Calculated properties

crystal; system; method; remark; result
OH⁻/N(CH3)4⁺ attack on the Si–O bond of Si(NH2)3–OSiH3 (SiON cluster model) in water; 3 further explicit waters, etchant at 1 mol/L, its parts already together, associative path; r²SCAN-D4/SMD//B3LYP-D4; this method missed its lab check; "Gibbs free energy of the reactant complex relative to the separated reactants at 25 °C 15.8 kJ mol⁻¹; Gibbs free energy difference ΔG at 25 °C of transition state 1 (Si-O formation accompanied by H transfer) with respect to the sum of the isolated reactants 55.0 kJ mol⁻¹; Gibbs free energy change for forming the intermediate adduct from the separated reactants at 25 °C 18.3 kJ mol⁻¹; ΔG‡(TS2) with respect to the separated reactants for Si–O bond scission at 25 °C 36.9 kJ mol⁻¹; G_rel of the product complex (25 °C, reference: infinitely separated reactants) -15.3 kJ mol⁻¹"
the aqueous cleavage of the Al-O bond of Al(OH)2(H2O)-OSi(OH)3 (a cluster model of a silicate of Al) by HF with H3O⁺; 3 further explicit waters, etchant at 1 mol/L, its parts already together, a path on which the metal first binds the new group; DLPNO-CCSD(T)/CBS//B3LYP-D4 plus ωB97M-V/SMD solvation; "this method missed its lab check; includes the metal's uptake of water; the metal may hold too few waters; forms with a further bridge, which can be much lower, were left out"; "Gibbs free energy of the reactant complex relative to the separated reactants at 25 °C -61.0 kJ mol⁻¹; free energy of the third transition state (Al-O bond breaking) with respect to the isolated reactants at 25 °C -34.4 kJ mol⁻¹"
water-induced Si–Si bond scission in the SiH2(SiH3)-SiH3 cluster model of silicon in aqueous solution; 2 further explicit waters, in pure water, direct path with no adduct; PBE0-D3(BJ)/SMD//B3LYP-D4; this method missed its lab check; "Gibbs free energy of the reactant complex relative to the separated reactants at 25 °C 23.2 kJ mol⁻¹; TS ΔG relative to infinitely separated reactants, Si-O bond formation, Si-Si bond cleavage and H transfer, 25 °C 146.0 kJ mol⁻¹; G_rel of the product complex (25 °C, reference: infinitely separated reactants) -26.2 kJ mol⁻¹"
Sn silicate Sn-O scission by OH⁻ (SnF3-OSi(OH)3 cluster, aqueous phase); 3 further explicit waters, etchant at 1 mol/L, hydrolysis; ωB97M-V/SMD//B3LYP-D4; "this method missed its lab check; includes the metal's uptake of water; the metal may hold too few waters; forms with a further bridge, which can be much lower, were left out"; "Gibbs free energy of the reactant complex relative to the separated reactants at 25 °C -206.0 kJ mol⁻¹; relative Gibbs free energy of the Sn–O cleavage TS at 25 °C (separated reactants = 0) -152.9 kJ mol⁻¹; G_rel of the product complex (25 °C, reference: infinitely separated reactants) -193.1 kJ mol⁻¹"
the aqueous cleavage of the Al-O bond of Al(OH)2(H2O)-OAl(OH)2(H2O) (a cluster model of Al2O3) by oxalic acid; 3 further explicit waters, etchant at 1 mol/L, a path on which the metal first binds the new group; LC-ωPBE-D3(BJ)/SMD//B3LYP-D4; "this method missed its lab check; includes the metal's uptake of water; the metal may hold too few waters; forms with a further bridge, which can be much lower, were left out"; "Gibbs free energy of the reactant complex relative to the separated reactants at 25 °C -49.1 kJ mol⁻¹; G(TS1) − G(separated reactants) for Al–O formation at 25 °C -13.7 kJ mol⁻¹; Gibbs energy change at 25 °C from the separated reactants to the first intermediate (bond uncleaved, metal bearing a new group other than water) -56.8 kJ mol⁻¹; G(TS2) − ΣG(isolated reactants) for the Al–O bond-forming step at 25 °C -34.5 kJ mol⁻¹"
the aqueous cleavage of the Si-C bond of Si(OH)F2-CH2SiH3 (a cluster model of SiC or SiCO) by F⁻ with NH4⁺; 3 further explicit waters, etchant at 1 mol/L, its parts already together, associative path; ωB97M-V/SMD//B3LYP-D4; this method missed its lab check; "Gibbs free energy of the reactant complex relative to the separated reactants at 25 °C 15.2 kJ mol⁻¹; G(TS1) − G(separated reactants) for Si–F formation at 25 °C 18.8 kJ mol⁻¹; Gibbs free energy change for forming the intermediate adduct from the separated reactants at 25 °C 5.0 kJ mol⁻¹; ΔG of TS2 relative to the separated reactants (Si–O formation, Si–C cleavage and H transfer, 25 °C) 135.7 kJ mol⁻¹; G_rel of the product complex (25 °C, reference: infinitely separated reactants) -92.3 kJ mol⁻¹"
B–O scission by aqueous F⁻ in borosilicate glass modeled as the B(OH)2–OSi(OH)3 cluster; no further explicit waters, etchant at 1 mol/L, associative path; ωB97M-V/C-PCM//B3LYP-D4; "this method missed its lab check; with so few waters the separated reactants lie too high, so the etchant seems too reactive"; "Gibbs free energy of the reactant complex relative to the separated reactants at 25 °C -61.4 kJ mol⁻¹; G(TS1) − G(separated reactants) for B–F formation at 25 °C -23.7 kJ mol⁻¹; Gibbs free energy change for forming the intermediate adduct from the separated reactants at 25 °C -63.9 kJ mol⁻¹; ΔG‡(TS2) with respect to the separated reactants for B–O bond scission at 25 °C 28.0 kJ mol⁻¹; G_rel of the product complex (25 °C, reference: infinitely separated reactants) -24.7 kJ mol⁻¹"
aqueous cleavage of the Si-C bond of Si(OH)2-CH2 in the ring Si(OH)2CH2(SiH2CH2) (a cluster model of SiC or SiCO) by OH⁻; 3 further explicit waters, etchant at 1 mol/L, associative path; LC-ωPBE-D3(BJ)/SMD//B3LYP-D4; this method missed its lab check; "Gibbs free energy of the reactant complex relative to the separated reactants at 25 °C 4.5 kJ mol⁻¹; G(TS1) − G(separated reactants) for Si–O formation at 25 °C 53.1 kJ mol⁻¹; Gibbs free energy change for forming the intermediate adduct from the separated reactants at 25 °C 35.9 kJ mol⁻¹; Gibbs free energy of TS2 (Si–C bond cleavage with H transfer) relative to the separated reactants at 25 °C 56.9 kJ mol⁻¹; G_rel of the product complex (25 °C, reference: infinitely separated reactants) -161.7 kJ mol⁻¹"
aqueous-phase reaction in which the HO2⁻ anion oxidizes the Si-H bond of a SiH(SiH3)2-H cluster used to model silicon; 2 further explicit waters, etchant at 1 mol/L, multistep oxidation; DLPNO-CCSD(T)/CBS//B3LYP-D4 plus ωB97M-V/SMD solvation; this method missed its lab check; "Gibbs free energy of the reactant complex relative to the separated reactants at 25 °C 32.2 kJ mol⁻¹; G(TS1) − G(separated reactants) for Si–O formation at 25 °C 37.8 kJ mol⁻¹; Gibbs free energy change for forming the intermediate adduct from the separated reactants at 25 °C 33.1 kJ mol⁻¹; Gibbs free energy of TS2 (H–O formation, Si–H and O–O cleavage, H transfer) relative to the separated reactants at 25 °C 73.9 kJ mol⁻¹; G_rel of the product complex (25 °C, reference: infinitely separated reactants) -421.6 kJ mol⁻¹"
the aqueous oxidation of the Si-C bond of SiF3-CH2SiH3 (a cluster model of SiC or SiCO) by H2O2 with F⁻; 3 further explicit waters, etchant at 1 mol/L, its parts already together, multistep oxidation; PBE0-D3(BJ)/SMD//B3LYP-D4; this method missed its lab check; "Gibbs free energy of the reactant complex relative to the separated reactants at 25 °C 29.7 kJ mol⁻¹; ΔG for forming the first intermediate, an adduct, from the separate reactants at 25 °C -14.4 kJ mol⁻¹; relative free energy at 25 °C of the adduct formed as the second intermediate, with the sum of the isolated reactants set to zero 54.9 kJ mol⁻¹; Gibbs energy of the third transition state relative to the separated reactants (C-O forms, Si-C breaks and O-O breaks, 25 °C) 93.3 kJ/mol; G_rel of the product complex (25 °C, reference: infinitely separated reactants) -308.6 kJ mol⁻¹"
Si–Ge bond scission in aqueous SiH(GeH3)2-GeH3, a molecular model of SiGe, by H2O with the aid of NH3; 3 further explicit waters, etchant at 1 mol/L, direct path with no adduct; PBE0-D3(BJ)/SMD//B3LYP-D4; this method missed its lab check; "Gibbs free energy of the reactant complex relative to the separated reactants at 25 °C 26.4 kJ mol⁻¹; G(TS1) − G(separated reactants) at 25 °C (forming Si–O and breaking Si–Ge with H transfer) 76.1 kJ mol⁻¹; ΔG(INT) relative to isolated reactants (bond cleaved, new group on central atom, T = 25 °C) 59.3 kJ mol⁻¹; Gibbs energy ΔG of transition state 2 (transfer of hydrogen) relative to the infinitely separated reactants at 25 °C 66.4 kJ mol⁻¹; G_rel of the product complex (25 °C, reference: infinitely separated reactants) -10.5 kJ mol⁻¹"
H3PO4 attack on an In(OH)2(H2O)-OIn(OH)2(H2O) cluster representing In2O3 with In–O bond rupture in aqueous medium; 3 further explicit waters, etchant at 1 mol/L, a path on which the metal first binds the new group; LC-ωPBE-D3(BJ)/SMD//B3LYP-D4; "this method missed its lab check; includes the metal's uptake of water; the metal may hold too few waters; forms with a further bridge, which can be much lower, were left out"; "Gibbs free energy of the reactant complex relative to the separated reactants at 25 °C -93.4 kJ mol⁻¹; G(TS1) − G(separated reactants) for In–O formation at 25 °C -82.2 kJ mol⁻¹; Gibbs energy change at 25 °C from the separated reactants to the first intermediate (bond uncleaved, metal bearing a new group other than water) -124.1 kJ mol⁻¹; G(TS2) − G(separated reactants) for the In–O bond-forming and H-transfer step at 25 °C -103.6 kJ mol⁻¹; Gibbs energy of the 2nd intermediate with respect to the infinitely separated reactants at 25 °C (bond retained, new group other than water coordinated to the metal) -113.6 kJ mol⁻¹; free energy of the third transition state (In-O bond breaking) with respect to the isolated reactants at 25 °C -74.7 kJ mol⁻¹"
aqueous oxidation of an edge SiHF-Si linkage in an H-terminated 10-atom Si cluster that represents the (100) surface, by H2O2 in the presence of NH3; 3 further explicit waters, etchant at 1 mol/L, its parts already together, multistep oxidation; r²SCAN-D4/SMD//B3LYP-D4; this method missed its lab check; "Gibbs free energy of the reactant complex relative to the separated reactants at 25 °C 25.6 kJ mol⁻¹; Gibbs free energy change for forming the intermediate adduct from the separated reactants at 25 °C -1.6 kJ mol⁻¹; Gibbs free energy of TS2 (Si–O formation, Si–Si and O–O cleavage, H transfer) relative to the separated reactants at 25 °C -10.8 kJ mol⁻¹; G_rel of the product complex (25 °C, reference: infinitely separated reactants) -489.2 kJ mol⁻¹"
aqueous-phase rupture of the Ge–Si linkage in Ge(SiH3)3-SiH3, a cluster mimicking SiGe, by HF2⁻ in the presence of NH4⁺; 3 further explicit waters, etchant at 1 mol/L, its parts already together, direct path with no adduct; r²SCAN-D4/SMD//B3LYP-D4; this method missed its lab check; "Gibbs free energy of the reactant complex relative to the separated reactants at 25 °C 29.5 kJ mol⁻¹; Gibbs energy of the transition state relative to the separated reactants (Ge-F forms, Si-F forms, Ge-Si breaks and H transfer, 25 °C) 182.4 kJ/mol; G_rel of the product complex (25 °C, reference: infinitely separated reactants) 46.2 kJ mol⁻¹"
aqueous cleavage of the Si-Si bond of SiH(OSiH3)(SiH3)-SiH3 (a cluster model of silicon's native oxide) by F⁻ with NH4⁺; 3 further explicit waters, etchant at 1 mol/L, its parts already together, associative path; LC-ωPBE-D3(BJ)/SMD//B3LYP-D4; this method missed its lab check; "Gibbs free energy of the reactant complex relative to the separated reactants at 25 °C 18.2 kJ mol⁻¹; ΔG for forming the first intermediate, an adduct, from the separate reactants at 25 °C 31.8 kJ mol⁻¹; relative Gibbs energy ΔG of INT2 (bond cleaved, incoming group bound to the central atom, 25 °C, separated reactants as zero) 78.2 kJ mol⁻¹; free energy of the third transition state (2 hydrogen transfers) relative to the isolated reactants at 25 °C 87.7 kJ mol⁻¹; G_rel of the product complex (25 °C, reference: infinitely separated reactants) -58.9 kJ mol⁻¹"
aqueous In–P oxidation reaction between Br2 and the In(OH)2(H2O)–PH2 molecular cluster model of InP; 3 further explicit waters, etchant at 1 mol/L, multistep oxidation; LC-ωPBE-D3(BJ)/SMD//B3LYP-D4; "this method missed its lab check; includes the metal's uptake of water; the metal may hold too few waters"; "Gibbs free energy of the reactant complex relative to the separated reactants at 25 °C 6.4 kJ mol⁻¹; ΔG(INT1) relative to the separated reactants, bond intact and no new ligand but water on the metal after oxidant cleavage, 25 °C -166.0 kJ mol⁻¹; ΔG of INT2 relative to the separated reactants (bond intact, oxidant cleaved, no new non-water ligand on the metal, 25 °C) -176.4 kJ mol⁻¹; free energy of the third transition state (In-P bond breaking) with respect to the isolated reactants at 25 °C -165.8 kJ mol⁻¹; G_rel of the product complex (25 °C, reference: infinitely separated reactants) -280.9 kJ mol⁻¹"
the aqueous cleavage of the Si-N bond of Si(CH3)(OH)2-NHSiH3 (a cluster model of SiCN) by H2PO4⁻; 3 further explicit waters, etchant at 1 mol/L, associative path; PBE0-D3(BJ)/SMD//B3LYP-D4; this method missed its lab check; "Gibbs free energy of the reactant complex relative to the separated reactants at 25 °C 4.9 kJ mol⁻¹; G(TS1) − G(separated reactants) for Si–O formation at 25 °C 64.6 kJ mol⁻¹; Gibbs free energy change for forming the intermediate adduct from the separated reactants at 25 °C 21.2 kJ mol⁻¹; ΔG‡(TS2) with respect to the separated reactants for Si–N bond scission at 25 °C 23.6 kJ mol⁻¹; G_rel of the product complex (25 °C, reference: infinitely separated reactants) -20.1 kJ mol⁻¹"
the aqueous cleavage of the Si-Ge bond of SiH2(GeH3)-GeH3 (a cluster model of SiGe) by F⁻; 2 further explicit waters, etchant at 1 mol/L, associative path; ωB97M-V/C-PCM//B3LYP-D4; this method missed its lab check; "Gibbs free energy of the reactant complex relative to the separated reactants at 25 °C 42.2 kJ mol⁻¹; G(TS1) − G(separated reactants) for Si–F formation at 25 °C 49.8 kJ mol⁻¹; ΔG for forming the first intermediate, an adduct, from the separate reactants at 25 °C 25.3 kJ mol⁻¹; relative Gibbs energy ΔG of INT2 (bond cleaved, incoming group bound to the central atom, 25 °C, separated reactants as zero) 41.1 kJ mol⁻¹; INT3 free energy at 25 °C referenced to infinitely separated reactants (after bond scission, with a new group on the reaction center) 40.8 kJ mol⁻¹; ΔG‡ of TS4 (H transfer) measured from the separated reactants at 25 °C 54.8 kJ mol⁻¹"
the aqueous cleavage of the Si-N bond of SiF3-N(SiH3)2 (a cluster model of silicon nitride) by HF2⁻; 2 further explicit waters, etchant at 1 mol/L, associative path; ωB97M-V/SMD//B3LYP-D4; this method missed its lab check; "Gibbs free energy of the reactant complex relative to the separated reactants at 25 °C 19.0 kJ mol⁻¹; Gibbs free energy difference ΔG at 25 °C of transition state 1 (Si-F formation accompanied by H transfer) with respect to the sum of the isolated reactants 20.5 kJ mol⁻¹; ΔG for forming the first intermediate, an adduct, from the separate reactants at 25 °C -23.5 kJ mol⁻¹; G(TS2) − G(separated reactants) for the Si–F bond-forming and H-transfer step at 25 °C 0.6 kJ mol⁻¹; relative free energy at 25 °C of the adduct formed as the second intermediate, with the sum of the isolated reactants set to zero -3.4 kJ mol⁻¹; free energy of the third transition state (2 hydrogen transfers) relative to the isolated reactants at 25 °C 13.8 kJ mol⁻¹"
the aqueous cleavage of the Ti-N bond of Ti(OH)3-NHTi(OH)3 (a cluster model of the oxidised surface of a nitride of Ti) by HF2⁻; 3 further explicit waters, etchant at 1 mol/L, a path on which the metal first binds the new group; ωB97M-V/SMD//B3LYP-D4; "this method missed its lab check; includes the metal's uptake of water; the metal may hold too few waters; forms with a further bridge, which can be much lower, were left out"; "Gibbs free energy of the reactant complex relative to the separated reactants at 25 °C -26.4 kJ mol⁻¹; G(TS1) − G(separated reactants) for Ti–F formation at 25 °C -23.9 kJ mol⁻¹; Gibbs energy change at 25 °C from the separated reactants to the first intermediate (bond uncleaved, metal bearing a new group other than water) -59.2 kJ mol⁻¹; G(TS2) − ΣG(isolated reactants) for the Ti–F bond-forming step at 25 °C -41.9 kJ mol⁻¹; free energy of the third transition state (Ti-N bond breaking) with respect to the isolated reactants at 25 °C -73.2 kJ mol⁻¹"
HF/H3O⁺ cleavage of the Si–H bond of the silicon model cluster Si(SiH3)2(OH)–H in water; 3 further explicit waters, etchant at 1 mol/L, its parts already together, associative path; LC-ωPBE-D3(BJ)/SMD//B3LYP-D4; this method missed its lab check; "Gibbs free energy of the reactant complex relative to the separated reactants at 25 °C 26.6 kJ mol⁻¹; Gibbs activation energy ΔG‡ of TS1 measured from the separate reactants (2 H transfers with formation of the Si-F bond, 25 °C) 40.0 kJ mol⁻¹; Gibbs free energy change for forming the intermediate adduct from the separated reactants at 25 °C 18.4 kJ mol⁻¹; G_TS2 − ΣG(isolated reactants) at 25 °C (cleavage of the Si–H bond accompanied by 2 H transfers) 71.1 kJ mol⁻¹; G_rel of the product complex (25 °C, reference: infinitely separated reactants) -60.7 kJ mol⁻¹"
Hf–O bond cleavage in Hf(OH)F2-OHf(OH)3 (a cluster model of HfO2) by HF together with H3O⁺ in aqueous solution; 3 further explicit waters, etchant at 1 mol/L, its parts already together, a path on which the metal first binds the new group; r²SCAN-D4/SMD//B3LYP-D4; "this method missed its lab check; includes the metal's uptake of water; the metal may hold too few waters; forms with a further bridge, which can be much lower, were left out"; "Gibbs free energy of the reactant complex relative to the separated reactants at 25 °C -155.4 kJ mol⁻¹; Gibbs energy change at 25 °C from the separated reactants to the first intermediate (bond uncleaved, metal bearing a new group other than water) -187.4 kJ mol⁻¹; TS2 free energy vs. free reactants (2 H transfers, 25 °C) -151.6 kJ mol⁻¹; Gibbs energy of the 2nd intermediate with respect to the infinitely separated reactants at 25 °C (bond retained, new group other than water coordinated to the metal) -194.5 kJ mol⁻¹; free energy of the third transition state (Hf-O bond breaking) with respect to the isolated reactants at 25 °C -137.1 kJ mol⁻¹; G_rel of the product complex (25 °C, reference: infinitely separated reactants) -181.9 kJ mol⁻¹"
wet-etch step in which aqueous OH⁻ breaks the Mo-O bond of the MoO3 cluster model MoO2(OH)-OMoO2OH; 1 further explicit water, etchant at 1 mol/L, hydrolysis; r²SCAN-D4/SMD//B3LYP-D4; "this method missed its lab check; includes the metal's uptake of water; the metal may hold too few waters; with so few waters the separated reactants lie too high, so the etchant seems too reactive; forms with a further bridge, which can be much lower, were left out"; "Gibbs free energy of the reactant complex relative to the separated reactants at 25 °C -126.0 kJ mol⁻¹; relative Gibbs free energy of the Mo–O cleavage TS at 25 °C (separated reactants = 0) -106.6 kJ mol⁻¹; G_rel of the product complex (25 °C, reference: infinitely separated reactants) -116.7 kJ mol⁻¹"
the aqueous oxidation of the Ge-Ge bond of Ge(GeH3)(OH)F-GeH3 (a cluster model of germanium) by peracetic acid; 3 further explicit waters, etchant at 1 mol/L, multistep oxidation; LC-ωPBE-D3(BJ)/SMD//B3LYP-D4; this method missed its lab check; "Gibbs free energy of the reactant complex relative to the separated reactants at 25 °C 16.1 kJ mol⁻¹; Gibbs activation energy ΔG‡ of TS1 measured from the separate reactants (3 H transfers with formation of the Ge-O bond, 25 °C) 53.1 kJ mol⁻¹; Gibbs free energy change for forming the intermediate adduct from the separated reactants at 25 °C 47.0 kJ mol⁻¹; Gibbs free energy of TS2 (Ge–O formation, Ge–Ge and O–O cleavage, H transfer) relative to the separated reactants at 25 °C 127.2 kJ mol⁻¹; G_rel of the product complex (25 °C, reference: infinitely separated reactants) -366.7 kJ mol⁻¹"
HF attack on a Si(OH)3-OSi(OH)3 cluster representing SiO2 with Si–O bond rupture in aqueous medium; no further explicit waters, etchant at 1 mol/L, associative path; ωB97M-V/C-PCM//B3LYP-D4; this method missed its lab check; "Gibbs free energy of the reactant complex relative to the separated reactants at 25 °C 3.5 kJ mol⁻¹; Gibbs free energy difference ΔG at 25 °C of transition state 1 (Si-F formation accompanied by H transfer) with respect to the sum of the isolated reactants 100.0 kJ mol⁻¹; Gibbs free energy change for forming the intermediate adduct from the separated reactants at 25 °C 5.4 kJ mol⁻¹; ΔG(TS2, Si–O cleavage + H transfer) vs. separated reactants at 25 °C 100.0 kJ mol⁻¹; G_rel of the product complex (25 °C, reference: infinitely separated reactants) -6.8 kJ mol⁻¹"
the aqueous cleavage of the Si-O bond of Si(OH)3-OPO(OH)2 (a cluster model of phosphosilicate glass) by HF2⁻ with NH4⁺; 3 further explicit waters, etchant at 1 mol/L, its parts already together, associative path; LC-ωPBE-D3(BJ)/SMD//B3LYP-D4; this method missed its lab check; "Gibbs free energy of the reactant complex relative to the separated reactants at 25 °C -24.9 kJ mol⁻¹; Gibbs activation energy ΔG‡ of TS1 measured from the separate reactants (2 H transfers with formation of the Si-F bond, 25 °C) 11.0 kJ mol⁻¹; Gibbs free energy change for forming the intermediate adduct from the separated reactants at 25 °C -26.1 kJ mol⁻¹; ΔG(TS2, Si–O cleavage + H transfer) vs. separated reactants at 25 °C -14.9 kJ mol⁻¹; G_rel of the product complex (25 °C, reference: infinitely separated reactants) -33.8 kJ mol⁻¹"
the aqueous oxidation of the Si-Si bond of SiH2(SiH3)-SiH3 (a cluster model of silicon) by HO2⁻; 6 further explicit waters, etchant at 1 mol/L, multistep oxidation; PBE0-D3(BJ)/SMD//B3LYP-D4; this method missed its lab check; "Gibbs free energy of the reactant complex relative to the separated reactants at 25 °C 38.1 kJ mol⁻¹; G(TS1) − G(separated reactants) for Si–O formation at 25 °C 40.7 kJ mol⁻¹; Gibbs free energy of the intermediate (bond intact) relative to the separated reactants at 25 °C 29.4 kJ mol⁻¹; ΔG(isolated reactants → TS2) at 25 °C (Si-O forms while Si-Si and O-O break in TS2) 53.6 kJ mol⁻¹; G_rel of the product complex (25 °C, reference: infinitely separated reactants) -468.6 kJ mol⁻¹"
aqueous cleavage of the Ti-N bond of Ti(OOH)(OH)2-NHTi(OH)3 (a cluster model of titanium nitride in peroxide) by HF2⁻; 3 further explicit waters, etchant at 1 mol/L, a path on which the metal first binds the new group; PBE0-D3(BJ)/SMD//B3LYP-D4; "this method missed its lab check; includes the metal's uptake of water; the metal may hold too few waters; forms with a further bridge, which can be much lower, were left out"; "Gibbs free energy of the reactant complex relative to the separated reactants at 25 °C 8.8 kJ mol⁻¹; G(TS1) − G(separated reactants) for Ti–F formation at 25 °C 15.7 kJ mol⁻¹; G(intermediate) − G(separated reactants) at 25 °C (bond intact, new non-aqua ligand on the metal) -34.8 kJ mol⁻¹; G_rel of the product complex (25 °C, reference: infinitely separated reactants) -91.5 kJ mol⁻¹"
silicon nitride wet-etch step in which aqueous HF with H3PO4 breaks the Si-N bond of the model cluster Si(NHSiH3)(NH2)2-NH2; 3 further explicit waters, etchant at 1 mol/L, its parts already together, associative path; PBE0-D3(BJ)/SMD//B3LYP-D4; this method missed its lab check; "Gibbs free energy of the reactant complex relative to the separated reactants at 25 °C -30.7 kJ mol⁻¹; G(TS1) − G(separated reactants) for Si–O formation at 25 °C -2.0 kJ mol⁻¹; ΔG for forming the first intermediate, an adduct, from the separate reactants at 25 °C -82.8 kJ mol⁻¹; G(TS2) − G(separated reactants) for the Si–F bond-forming and H-transfer step at 25 °C -5.1 kJ mol⁻¹; relative free energy at 25 °C of the adduct formed as the second intermediate, with the sum of the isolated reactants set to zero -85.6 kJ mol⁻¹; free energy of adduct intermediate IM3 with respect to the isolated reactants at 25 °C -108.6 kJ mol⁻¹"
aqueous cleavage of the Si-Sb bond of SiH2(OH)-SbH2 (a cluster model of antimony-doped silicon) by OH⁻ with N(CH3)4⁺; 3 further explicit waters, etchant at 1 mol/L, its parts already together, direct path with no adduct; PBE0-D3(BJ)/SMD//B3LYP-D4; this method missed its lab check; "Gibbs free energy of the reactant complex relative to the separated reactants at 25 °C -18.8 kJ mol⁻¹; Gibbs energy of the first transition state relative to the separated reactants (Si-O forms, Si-Sb breaks and 2 H transfers, 25 °C) 38.1 kJ/mol; ΔG(INT) relative to isolated reactants (bond cleaved, new group on central atom, T = 25 °C) -46.6 kJ mol⁻¹; Gibbs energy ΔG of transition state 2 (transfer of hydrogen) relative to the infinitely separated reactants at 25 °C -27.2 kJ mol⁻¹; G_rel of the product complex (25 °C, reference: infinitely separated reactants) -69.2 kJ mol⁻¹"
NH3-assisted H2O2 oxidation of the Si–H bond in Si(SiH3)(OH)2-H in water (Si cluster model); 3 further explicit waters, etchant at 1 mol/L, its parts already together, multistep oxidation; LC-ωPBE-D3(BJ)/SMD//B3LYP-D4; this method missed its lab check; "Gibbs free energy of the reactant complex relative to the separated reactants at 25 °C 25.9 kJ mol⁻¹; G(TS1) − G(separated reactants) for Si–O formation at 25 °C 56.0 kJ mol⁻¹; Gibbs free energy change for forming the intermediate adduct from the separated reactants at 25 °C 30.6 kJ mol⁻¹; Gibbs free energy of TS2 (H–O formation, Si–H and O–O cleavage, H transfer) relative to the separated reactants at 25 °C 96.7 kJ mol⁻¹; G_rel of the product complex (25 °C, reference: infinitely separated reactants) -425.9 kJ mol⁻¹"
the aqueous cleavage of the Si-C bond of Si(OH)-CH2 at a corner of the cage Si4(CH2)6, whose other corners bear H (a cluster model of SiC) by water; 3 further explicit waters, in pure water, dissociative path; ωB97M-V/SMD//B3LYP-D4; this method missed its lab check; "Gibbs free energy of the reactant complex relative to the separated reactants at 25 °C 18.2 kJ mol⁻¹; Gibbs energy of the first transition state relative to the separated reactants (Si-C breaks and 3 H transfers, 25 °C) 208.5 kJ/mol; free-energy change at 25 °C from the separated reactants to the intermediate with the bond broken and the site left vacant 107.5 kJ mol⁻¹; G_rel of the product complex (25 °C, reference: infinitely separated reactants) -54.9 kJ mol⁻¹"